First-principles data

At the r2SCAN+rVV10 level, the reaction [C5H4N]* + HfCl4 → Cl* + [C5H4N]HfCl3* at a full inhibitor layer of pyridine (bound by pyridine → C5H4N* + ½ H2; 4.6 per nm²) on bare Mo(110) (1.54 nm² cell) shows a Bader charge of the reacting Mo atom at the transition state of 0.41 e, a Bader charge of the reacting N atom at the transition state of -1.20 e, a Bader charge of the reacting Hf atom at the transition state of 2.32 e and a Bader charge of the reacting Cl atom at the transition state of -0.62 e.